First-principles data

Hf3ZrS8 (R-3m)
functional: r2SCAN+rVV10
first-neighbor distance r(Hf–S): 2.54 Å
first-neighbor distance r(Zr–S): 2.56 Å

AcCl₃ (actinium chloride) (No. 176)
functional: r2SCAN+rVV10
first-neighbor distance r(Ac–Cl): 3.02 Å

Pd₃Rb₂S₄ (No. 69)
functional: DFT (r2SCAN)
first-neighbor distance r(Pd–S): 2.35 Å
first-neighbor distance r(Rb–S): 3.56 Å

Sr2PtHfO6 (C2/m)
functional: DFT (r2SCAN)
first-neighbor distance r(Pt–O): 2.01 Å
first-neighbor distance r(Hf–O): 2.05 Å
first-neighbor distance r(Sr–O): 2.53 Å